First-principles data

Calculations on one impact of a neutral 50 eV Ar atom on rearranged form of amorphous Al2O3 with F (incident along the normal, aimed at a point 0.1 Å from the highest atom, which is F, on a line that passes 0.07 Å from F 1.3 Å above the top and 0.98 Å from Al at the top, slab at 0 K, depths below the host's highest atom, negative above it) with r2SCAN molecular dynamics (remark: one trajectory, not a mean; a learned potential made the glass) yield an E_kin of the projectile at 0.8 fs of 50.01 eV, an E_kin of the projectile at 5 fs of 49.85 eV, an E_kin of the projectile at 9.2 fs of 47.76 eV, an E_kin of the projectile at 14.3 fs of 30.21 eV, an E_kin of the projectile at 16.2 fs of 20.84 eV and an E_kin of the projectile at 22.5 fs of 4.25 eV. With r2SCAN molecular dynamics, we obtain for one impact of a neutral 25 eV Ar atom on adsorbate-free TiN(100) (incidence angle 0° from the normal, aimed 0.1 Å from the highest Ti, line passing an Ti (depth 0.2 Å) at 0.10 Å and an N (depth 2.2 Å) at 0.10 Å, 0 K, depths below the host's topmost atom, negative if above) (remark: one trajectory, not a mean) an E_kin of the projectile at 1.2 fs of 25.03 eV, an E_kin of the projectile at 7.1 fs of 25.01 eV, an E_kin of the projectile at 13 fs of 24.97 eV, an E_kin of the projectile at 18.9 fs of 24.24 eV, an E_kin of the projectile at 25.2 fs of 15.99 eV and an E_kin of the projectile at 29.9 fs of 2.54 eV. Calculations on one impact of a neutral 25 eV H atom on bare Ru(0001) (incident along the normal, on a line that passes 0.77 Å from Ru at the top and 1.30 Å from Ru 2.0 Å below the top, slab at 0 K, depths below the host's highest atom, negative above it) with r2SCAN molecular dynamics (remark: one trajectory, not a mean; leaves out the loss to the electrons, which may be larger) yield an E_kin of the projectile at 0.1 fs of 25.47 eV, an E_kin of the projectile at 1 fs of 26.67 eV, an E_kin of the projectile at 1.9 fs of 27.56 eV, an E_kin of the projectile at 2.8 fs of 23.24 eV, an E_kin of the projectile at 3.8 fs of 19.21 eV and an E_kin of the projectile at 4.8 fs of 25.92 eV. Calculations on one impact of a neutral 50 eV Ar atom on initially clean Si(100)-p(2×2) buckled-dimer surface with F at a coverage of 13.5 × 10¹⁴ cm⁻² (incident along the normal, on a line that passes 1.99 Å from F 0.9 Å above the top and 1.23 Å from F 0.2 Å below the top, slab at 0 K, depths below the host's highest atom, negative above it) with r2SCAN molecular dynamics (remark: one trajectory, not a mean) yield an E_kin of the projectile at 22.5 fs of 35.96 eV, an E_kin of the projectile at 27.5 fs of 32.84 eV, an E_kin of the projectile at 83.5 fs of 4.54 eV, an E_kin of the projectile at 226.3 fs of 1.57 eV, an E_kin of the projectile at 445.3 fs of 0.19 eV and an E_kin of the projectile at 697.3 fs of 0.32 eV. Calculations on one impact of a neutral 50 eV Ar atom on amorphous SiO2 with 2.1 OSiMe3 and 2.1 OH groups per nm² (perpendicular impact on a slab at 0 K, lateral offsets of 1.65 Å from H lying 1.5 Å above the uppermost host atom and 0.92 Å from O lying 1.2 Å below it, depth positive below that atom) with r2SCAN molecular dynamics (remark: the total energy wasn't well conserved; one trajectory, not a mean; a learned potential made the glass) yield an E_kin of the projectile at 0.8 fs of 50.01 eV, an E_kin of the projectile at 5 fs of 49.96 eV, an E_kin of the projectile at 9.2 fs of 49.68 eV, an E_kin of the projectile at 13.4 fs of 48.94 eV, an E_kin of the projectile at 17.6 fs of 48.05 eV and an E_kin of the projectile at 21.9 fs of 46.81 eV. With r2SCAN molecular dynamics, we obtain for one impact of a neutral 25 eV C atom on reconstructed β-Si3N4(0001) without any termination (perpendicular impact on a slab at 0 K, lateral offsets of 1.78 Å from N lying 0.8 Å below the uppermost host atom and 0.46 Å from Si lying 1.9 Å below it, depth negative above that atom) (remark: one trajectory, not a mean) an E_kin of the projectile at 0.4 fs of 25.25 eV, an E_kin of the projectile at 3.6 fs of 25.56 eV, an E_kin of the projectile at 6.7 fs of 25.83 eV, an E_kin of the projectile at 9.8 fs of 24.86 eV, an E_kin of the projectile at 13.4 fs of 8.87 eV and an E_kin of the projectile at 14.5 fs of 3.00 eV. With r2SCAN molecular dynamics, we obtain for one impact of a neutral 25 eV H atom on monolayer of WSe2 (incident along the normal, aimed at a point 0.1 Å from the highest W atom, on a line that passes 1.84 Å from Se at the top and 1.87 Å from Se at the top, slab at 0 K, depths below the host's highest atom, negative above it) (remark: one trajectory, not a mean) an E_kin of the projectile at 0.1 fs of 25.07 eV, an E_kin of the projectile at 1 fs of 25.08 eV, an E_kin of the projectile at 1.9 fs of 24.92 eV, an E_kin of the projectile at 2.9 fs of 24.45 eV, an E_kin of the projectile at 3.8 fs of 24.47 eV and an E_kin of the projectile at 4.7 fs of 18.06 eV. With r2SCAN molecular dynamics, we obtain for one impact of a neutral 15 eV Ar atom on adsorbate-free GaN(10-10) (incident along the normal, aimed at a point 0.1 Å from the middle of the widest gap between the top atoms, on a line that passes 1.64 Å from N at the top and 1.73 Å from Ga 0.3 Å below the top, slab at 0 K, depths below the host's highest atom, negative above it) (remark: one trajectory, not a mean) an E_kin of the projectile at 1.3 fs of 15.04 eV, an E_kin of the projectile at 8.9 fs of 15.03 eV, an E_kin of the projectile at 16.5 fs of 14.63 eV, an E_kin of the projectile at 24.3 fs of 12.75 eV, an E_kin of the projectile at 34.2 fs of 6.91 eV and an E_kin of the projectile at 40 fs of 2.98 eV.